DFT results

formula; space group; case; theory; result
Mg8Au3Sn2; Cmmm; 119Sn Mössbauer parameters; r2SCAN; "chemical isomer shift of tin relative to SnO2 or CaSnO3 1.93 mm/s; tin quadrupole splitting Δ -0.77 mm/s; Vzz at the Sn nucleus 9.31 ×10²¹ V/m²; tin electric field gradient (EFG) asymmetry parameter 0.06"
La3GdO4Br4; P4mm; -; r²SCAN shifted to the HSE06 gap; "refractive index perpendicular to the c axis at 589 nm 2.04; refractive index along the c axis at 589 nm 1.98"